DFT results

## Hf2ZrVN4 (space group Pmmm), at 3 GPa
HISS results
calculated band-gap energy: 0.0 eV

## Lu2AuCu (space group Pmc21)
DFT-PBEsol results
calculated band-gap energy: 0.0 eV

## In7AlAs8 (space group Amm2)
DFT-HSE06 results
calculated band-gap energy: 0.7 eV

## orthorhombic AgNSiO (space group Cmcm)
HISS results
calculated band-gap energy: 0.0 eV

## L12 LaPd3 (space group Pm-3m)
mBEEF results
calculated band-gap energy: 0.0 eV
measured: band gap = 0 eV (a metal, no gap)

## orthorhombic SnHg3S4 (space group Fmm2)
DFT-HSE06 results
calculated band-gap energy: 1.2 eV

## hexagonal In3AuAl3Ge2 (space group P-62m), +1.2% biaxial strain in the (10-10) plane
rev-vdW-DF2 results
calculated band-gap energy: 0.0 eV

## orthorhombic ordered Cd0.75Zn0.25S0.25Te0.25Se0.5 (space group Amm2)
DFT-r2SCAN results
calculated band-gap energy: 0.4 eV

## orthorhombic CaCu2O3 (space group Pmmn), +1.5% uniaxial strain along [100]
DFT-HSE06 results
calculated band-gap energy: 0.0 eV

## monoclinic Cu2HgGeSe3Te (space group Cm), +2.4% uniaxial strain along [010]
DFT-HSE06 results
remark: doubtful
calculated band-gap energy: 0.3 eV

## tetragonal carbon disulfide (CS2) (space group P4_2/mnm)
DFT-HSE06 results
calculated band-gap energy: 3.8 eV

## CaInAlSe4 (space group I-4)
DFT (LDA) results
remark: doubtful: it relaxed to a cell whose proportions differ from the given one's by over 8%
calculated band-gap energy: 2.4 eV

## BaZrF6 (space group Fm-3m), -0.75% biaxial strain in the (110) plane
DFT-r2SCAN results
calculated band-gap energy: 7.8 eV

## tetragonal ordered Zn0.5Cd0.5KF3 (space group P4/mmm), at 3 GPa
DFT-HSE06 results
calculated band-gap energy: 5.2 eV

## monoclinic Os3Pd4 (space group C2/m), on the lattice of Fe3Pd4
DFT-HSE06 results
calculated band-gap energy: 0.0 eV

## monoclinic NiIr2Se4 (space group C2/m), -2.4% uniaxial strain along [001]
EV93 results
calculated band-gap energy: 0.0 eV